Simulation summary

a vacuum-separated Hf0.5Zr0.5O2 (110) slab containing 8 cation planes and constructed from the non-centrosymmetric orthorhombic structure (space group Pca2_1) (polar axis [001], Hf planes alternating with Zr planes, NH-for-O substitution at a coverage of 3 per 37 Å² on each surface) was studied in one-shot HSE06 on r2SCAN+rVV10 orbitals and geometries (remark: not checked against measurements), where its γ_surf (mean of both faces, relative to the crystal and free NH3 and H2O at 0 K) equals 2.88 J/m^2, its E − E_ref (ref.: bulk monoclinic P21/c with isolated NH3 and H2O at 0 K) equals 892.5 meV per cation, its energy of the uncleaved crystal above the bulk monoclinic phase (space group P21/c) equals 66.7 meV per cation and its substitution energy relative to the clean slab, per O replaced by NH, with NH3 as reactant and H2O as by-product (negative if exothermic) equals 0.983 eV. a free-standing HfO2 slab (parent phase: antipolar orthorhombic Pbca, orientation: (100), cation layers: 8) (indices defined for lattice constants 10.0, 5.2, 5.0 Å, nothing adsorbed) was studied in LDA on r2SCAN+rVV10 geometries (remark: not checked against measurements), where its γ_surf (mean of both faces) equals 2.17 J/m^2, its E_rel (reference: bulk monoclinic P21/c) equals 474.0 meV per cation, its energy of the uncleaved crystal above the bulk monoclinic phase (space group P21/c) equals 28.9 meV per cation and its abs(E_vac(top face) − E_vac(bottom face)) equals 0.00 eV. The (10-11) facet of WAl5 (P6_322) (outer planes as cut: Al/Al/Al/Al at depths of 0.0/0.3/0.6/1.0 Å, number 1 by rising energy of 3 such terminations, which differ deeper down) was studied in RPBE//rev-vdW-DF2 (remark: not checked against measurements), where its γ_surf (at mid-range chemical potentials) equals 1.39 J/m^2. Within LDA on r2SCAN+rVV10 geometries, a t-ZrO2 (001) slab in vacuum (P42/nmc, 6 cation layers) (clean surfaces, biaxial strain ε = -3%, indices of the 3.6 × 3.6 × 5.2 Å bulk cell) (remark: not checked against measurements) is found to have a γ_surf (mean of both faces, relative to the equally strained crystal) of 1.63 J/m^2, an energy above the unstrained bulk P21/c phase of 510.6 meV per cation, a bulk energy change from the unstrained monoclinic (P21/c) phase to the parent crystal at the slab's strain of 98.4 meV per cation and an abs(E_vac(top face) − E_vac(bottom face)) of 0.00 eV. The (3 3 -2) surface of WSi2 (C11b structure, unreconstructed, vicinal to (110), lowest-energy edge termination in PBEsol at midway chemical potentials, whose least coordinated atom is Si with 5 neighbours, with 1 more Si atom per period than the crystal and its terraces would have) was studied in RPBE on rescaled PBEsol geometries (remark: not checked against measurements), where its γ_surf (chemical potentials midway between the pure elements' limits) equals 2.06 J/m^2. the 6-cation-layer unsupported (112) slab of anatase TiO2 (space group I41/amd) (H2O coverage of 4 per 29 Å² on each side) was studied in r2SCAN+rVV10 (remark: this method missed its lab check), where its γ_surf (mean of both faces, relative to the crystal and free H2O at 0 K) equals -1.00 J/m^2 and its adsorption energy per H2O relative to the bare film (negative if favorable) equals -0.994 eV. Within one-shot HSE06 on r2SCAN+rVV10 orbitals and geometries, a free-standing (0001) film of 6 cation layers cut from wurtzite (P63mc) GaN (2×2 cell, with 3 × (F⁻ added on the positive face and H⁺ added on the negative face) per 35 Å² cell) (remark: not checked against measurements) is found to have a γ_surf (mean of both faces, relative to the crystal and free HF at 0 K) of 0.17 J/m^2 and an excess energy over bulk wurtzite (space group P63mc) and isolated HF at 0 K of 31.1 meV per cation. Within rev-vdW-DF2, the (1 0 0) facet of Rh2Si (Pnma) (outer planes as cut: Rh/Si/Si/Rh at depths of 0.0/0.3/0.7/1.0 Å, axes: 5.5 × 3.9 × 7.4 Å) (remark: not checked against measurements) is found to have a γ_surf (at mid-range chemical potentials) of 2.11 J/m^2, a γ_surf (Si-poor limit) of 2.24 J/m^2 and a γ_surf (Si-rich limit) of 1.98 J/m^2. The (1 3 2) facet of cobalt disilicide (CoSi2) (CaF2 type, unreconstructed, vicinal of (111), intact Si-Co-Si terrace layer, 3rd lowest-energy edge (PBEsol, midpoint μ), min. CN = 4 at Co, ΔN_Si = −1 per period vs. bulk + terraces) was studied in LDA on rescaled PBEsol geometries (remark: not checked against measurements), where its γ_surf (chemical potentials midway between the pure elements' limits) equals 2.40 J/m^2. Within optB88-vdW//rev-vdW-DF2, the (1 0 3) facet of vanadium trialuminide (VAl3) (I4/mmm) (outer planes as cut: Al/Al/V/Al at depths of 0.0/0.6/1.1/1.7 Å, axes: 3.8 × 3.8 × 8.3 Å) (remark: not checked against measurements) is found to have a γ_surf (at mid-range chemical potentials) of 1.92 J/m^2. Within r2SCAN+rVV10, a freestanding (10-10)-oriented film of wurtzite AlN (P63mc, 8 cation layers thick) (pristine surface) (remark: not checked against measurements) is found to have a γ_surf (mean of both faces) of 2.64 J/m^2, an excess energy over wurtzite bulk (P63mc) of 317.9 meV per cation and an abs(E_vac(top face) − E_vac(bottom face)) of 0.00 eV. Within r2SCAN+rVV10 on rescaled PBEsol geometries, the crystal surface cut parallel to the (7 7 -2) plane of molybdenum (Mo) (Im-3m) (vicinal to (110), no surface reconstruction) (remark: not checked against measurements) is found to have a γ_surf of 3.57 J/m^2. Within one-shot HSE06 on r2SCAN+rVV10 orbitals and geometries, a substrate-free SnO2 film (tetragonal rutile, P42/mnm) with (101) orientation and 6 layers of cations (in-plane lattice: relaxed, reference area: as cut, surfaces: bare) (remark: not checked against measurements) is found to have a γ_surf (mean of both faces) of 1.61 J/m^2 and an energy relative to bulk rutile (P42/mnm) of 455.0 meV per cation. Within RPBE//rev-vdW-DF2, the (2 1 0) facet of scandium trialuminide (Al3Sc) (Pm-3m) (outer planes as cut: AlSc/Al2/AlSc/Al2 at depths of 0.0/0.9/1.8/2.7 Å) (remark: not checked against measurements) is found to have a γ_surf (at mid-range chemical potentials) of 1.52 J/m^2. Within r2SCAN on r2SCAN+rVV10 geometries, the 6-cation-layer CeO2(100) slab (fluorite, Fm-3m) in vacuum (H2O coverage of 3 per 29 Å² on each side) (remark: the same calculation in r2SCAN+rVV10 missed its lab check) is found to have a γ_surf (mean of both faces, relative to the crystal and free H2O at 0 K) of -0.32 J/m^2 and an adsorption energy per H2O relative to the bare film (negative if favorable) of -1.221 eV. The (211) surface of Al3Ta (I4/mmm) (outer planes as cut: Ta/Al/Al/Al at depths of 0.0/0.4/0.8/1.3 Å, axes: 3.8 × 3.8 × 8.6 Å) was studied in RPBE//rev-vdW-DF2 (remark: not checked against measurements), where its γ_surf (at mid-range chemical potentials) equals 2.39 J/m^2.